First-principles data

## Co in P63/mmc, free-standing 0.61 nm diameter [2-1-10] nanowire, 7 atoms per repeat
r2SCAN on rescaled PBEsol geometries results
remark: not checked against measurements
excess energy over the bulk crystal (0 K): 1.162 eV/atom
excess energy per nominal surface area (0 K): 2.71 J/m²

## IrAl in Pm-3m, free-standing 0.64 nm thick (110) film, 3 atomic layers
DFT-r2SCAN results
remark: not checked against measurements
excess energy over the bulk crystal (0 K): 0.579 eV/atom
excess energy per nominal surface area (0 K): 2.20 J/m²